Computed values

formula	symmetry	case	functional	remark	result
pristine copper (111) surface	-	one impact of a neutral 15 eV Ar atom, 0° off normal, aimed 0.1 Å from the uppermost Cu, initial line of flight 0.10 Å from top Cu and 1.36 Å from Cu at depth 2.1 Å, T_sub = 0 K	RPBE molecular dynamics	not checked against measurements; one trajectory, not a mean	exit energy of the reflected Ar 2.67 eV; energy ratio E_1/E_0 of the scattered Ar projectile 17.8 %
B3 aluminium arsenide	-	arsenic-on-aluminum antisite, charge +2, atom: Al with 4 As at 2.44 to 2.52 Å, 4.1 Å from the defect	PBEsol ΔSCF on r2SCAN geometries	such values missed their lab check, which had only other elements	Al 2p core-level shift (CLS) referenced to the ideal bulk crystal 0.61 eV
α-quartz silicon(IV) oxide	-	oxygen vacancy defect, μ_tot(q = +1) = 1 μB, μ_tot(q = 0) = 0 μB, q = 0 in a metastable atomic configuration	HSE06	one charge is never the lowest (negative U)	ΔQ (+1/0) 2.33 amu^½ Å; largest atomic displacement between the +1 and 0 charge states 0.34 Å
indium zinc oxide (amorphous, 1 In per 3 Zn)	-	O atom (bonded to 2 In and 2 Zn; 3.28 Å from the defect) at an O vacancy holding one H (charge -1; as H on metal; the missing O was bonded to 1 In and 3 Zn; nearest metals In at 1.4 Å, Zn at 1.8 Å, Zn at 2.1 Å, Zn at 2.7 Å and Zn at 3.3 Å)	LAK on r2SCAN geometries	such values missed their lab check; a learned potential made the glass; it may ionize in a larger cell; metals trap two of the electrons, and in HSE06 such forms are almost never as stable as charge +1; the sign means little, as η is near 1	¹⁷O QCC (C_Q) 2.31 MHz
a free-standing (001) film of 8 cation layers cut from polar orthorhombic (Pca21) HfO2	-	polar axis c, with 2 H2O taken up on each face per 26 Å² cell, faces named by its polarization as cut	one-shot HSE06 on r2SCAN+rVV10 orbitals and geometries	not checked against measurements; the lowest empty level may be a vacuum state; the film left that phase as it relaxed, and what it became depends on the search; sensitive to the arrangement of H; the k-mesh can miss a band edge	E_ea (positively polarised face) 0.63 eV; electron affinity E_vac − E_C on the side with negative bound polarization charge 1.08 eV; calculated bandgap energy (counting any surface states) 5.01 eV
electron-induced dipolar dissociation of gaseous IrCl(PF3) into IrCl⁺ and PF3⁻	-	-	CCSD(T)//ωB97X-D3(BJ)	not checked against measurements	thermochemical threshold at 0 K 11.91 eV
solute H at the asymmetric Σ75 (3 -4 0)/(2 -11 10) interface between two CsCl-type NiAl grains misoriented by 52.2°	-	lowest-energy solute arrangement identified, 3.25 per nm²	RPBE	not checked against measurements	average ΔE_seg per solute relative to the lowest-energy bulk site in NiAl (negative values favor segregation) -0.56 eV
C	Fd-3m	B on C's site next to a vacancy of C, charge -1, spin 1, about C3v symmetry, nucleus: C with 4 C at 1.54 to 1.55 Å, 2.45 Å from the atom with the most spin, mean of 6 alike	HSE06	-	principal ¹³C hyperfine coupling constant of smallest magnitude 12.1 MHz; principal ¹³C hyperfine coupling constant of intermediate magnitude 12.2 MHz; A(¹³C) principal value (largest in magnitude) 18.2 MHz; core spin-polarisation contribution to the ¹³C Fermi contact term -1.84 MHz
clean (0001) surface of ruthenium	-	(cyclopentadienyl)tris(dimethylamido)hafnium adsorbed on a full inhibitor layer of aniline (bound by aniline → C6H6N* + ½ H2; 1.9 per nm²), 1.57 nm² periodic slab model	transition-state theory on r2SCAN+rVV10	not checked against measurements; with estimated vibrations	Arrhenius desorption activation energy of the intact molecule at 250 °C 1.05 eV; log10 of the pre-exponential factor for molecular desorption in s⁻¹ at 250 °C 19.1; log10 k_des (k_des in s⁻¹) for desorption of the intact molecule at 150 °C 6.6; log10 k_des (k_des in s⁻¹) for desorption of the intact molecule at 250 °C 9.0; log10 k_des (k_des in s⁻¹) for desorption of the intact molecule at 350 °C 10.6
one Cu atom on free-standing monolayer 1H-WS2 with one W vacancy	-	-	rev-vdW-DF2 on r2SCAN+rVV10 geometries	not checked against measurements; leaving the opening costs more	cross-layer diffusion barrier starting at the landing site 0.07 eV
the reaction CCHCHCHCCH2CH2CO* + O* → CCHCHCHCCHCH2CO* + OH* on Rh(211)	-	-	harmonic transition-state theory on RPBE//rev-vdW-DF2	-	log10 of the forward rate constant in site⁻¹ s⁻¹ at 200 °C and unit coverages -5.7; log10 of the forward rate constant in site⁻¹ s⁻¹ at 300 °C and unit coverages -2.6; log10 of the forward rate constant in site⁻¹ s⁻¹ at 400 °C and unit coverages -0.4; lg(k_rev/s⁻¹) at 300 °C, site-normalised, unit coverages -3.3
surface decomposition of Co(NO)* to Co* + NO* over Co(0001)	-	-	rev-vdW-DF2	this method puts whole depositions too far uphill; a ligand is bound by another atom than usual	reaction energy with each species adsorbed separately -0.07 eV
the gas-phase dissociative electron attachment e⁻ + HfCl3(OEt) → HfCl2(OEt)⁻ + Cl	-	-	PBE0-D3(BJ)//ωB97X-D3(BJ)	not checked against measurements	thermochemical threshold at 0 K 4.42 eV
Hf(NEt2)4 adsorbed on Si(100)-(2×1), with one OH and one H on each dimer, and every OH on the same side of the row	-	non-dissociative adsorption, θ = 0.42 nm⁻²	r2SCAN+rVV10	at best metastable, as a reacted form is lower in r2SCAN+rVV10	smallest H-acceptor separation among surface-donated O-H···N hydrogen bonds 1.65 Å; maximum change in Hf–N bond length upon adsorption 0.058 Å; maximum change in C–C bond length upon adsorption -0.015 Å; maximum change in C–N bond length upon adsorption 0.015 Å
gas-phase DI channel e⁻ + SiHClI → 2e⁻ + SiHI⁺ + Cl	-	-	B2GP-PLYP-D3(BJ)//ωB97X-D3(BJ)	not checked against measurements	thermochemical threshold at 0 K 11.97 eV
gas-phase protolysis Rh(cod)Cp + HCOOH → Rh(HCOO)(cod) + CpH	-	cod: 1,5-cyclooctadiene	PBE0-D3(BJ)//ωB97X-D3(BJ)	the same calculation in ωB97M-V missed its lab check on transition metals' reaction enthalpies	ΔH_r(T = 298 K) 73.9 kJ mol⁻¹
one Ag atom on free-standing pristine monolayer GaS	-	-	HSE06+rVV10 on r2SCAN+rVV10 geometries	not checked against measurements	cross-layer diffusion barrier starting at the landing site 1.21 eV
the aqueous cleavage of the Ge-F bond of Ge(OH)3-F by water	-	3 further explicit waters, in pure water, associative path	DLPNO-CCSD(T)/CBS//B3LYP-D4 plus ωB97M-V/SMD solvation	this method missed its lab check; the change with temperature is unreliable	log10 of the pseudo-first-order Eyring rate constant per bond in s⁻¹ at 80 °C in pure water 4.2; log10 of the pseudo-first-order Eyring rate constant per bond in s⁻¹ at 160 °C in pure water 4.2
peroxide O-O bond arising from self-trapping of holes (net charge +2) in the amorphous Ga2O3 network	-	Fermi level at the conduction band minimum, against the perfect film	DD-PBE0	a learned potential made the glass; not checked against measurements, and a related check on crystals missed	standard deviation over sites at the top of the valence band of the formation energy (charge +2) 0.44 eV
α-germanium	-	divacancy (V2), at the measured lattice, charge -2, spin 1, about C2h symmetry, nucleus: Ge with 4 Ge at 2.45 to 2.51 Å, 4.0 Å from the atom with the most spin, mean of 4 alike	DD-PBE0 on HSE06 geometries	the ground state is unsure; probably depends on the cell's size	spin density integrated over the atom's Voronoi cell 0.026 electrons
Y/Al co-doped CaTiO3 perovskite (6 Y replacing Ca and 6 Al replacing Ti per 8 f.u.)	-	one quasi-random cell, stress-free, space group Pm	r2SCAN+rVV10	not checked against measurements	average distance from Ti to its bonded neighbors 1.938 Å; smallest nearest-neighbor distance around Ti 1.893 Å; effective coordination number (ECN) of titanium 5.9; largest titanium shift from the ideal position 0.06 Å; largest oxygen shift from the ideal position 0.58 Å
pristine C54-TiSi2(001)	-	HfCl4 adsorbed on a full inhibitor layer of pyridine (bound by pyridine → C5H4N* + H*; 3.8 per nm²), less one molecule per cell,, 1.57 nm² periodic slab model	r2SCAN+rVV10	the slab has a lower form	shortest chlorine–titanium distance, from the molecule to the surface 2.52 Å; shortest hafnium–silicon distance, from the molecule to the surface 2.67 Å; z-position of the precursor Hf relative to the top heavy atom of the undisturbed layer -1.5 Å; net QTAIM (Bader) charge of the adsorbed species -0.45 e
CoCp2 adsorbed on bare monoclinic ZrO2(-111)	-	non-dissociative adsorption, θ = 0.75 nm⁻²	r2SCAN+rVV10	-	shortest adsorbate–surface C–Zr distance 2.98 Å; maximum change in Co–C bond length upon adsorption -0.046 Å; maximum change in C–C bond length upon adsorption 0.020 Å
wurtzite-structure ZnO containing 8.33 at.% lithium and 8.33 at.% boron relative to total cations	-	zero stress, single Zn40Li4B4O48 SQS, monodomain state	HSE06	not checked against measurements	piezoelectric constant e33 1.24 C m⁻²; piezoelectric constant e31 -0.30 C m⁻²; piezoelectric constant e15 -0.35 C m⁻²; effective e31 of a clamped film -0.82 C m⁻²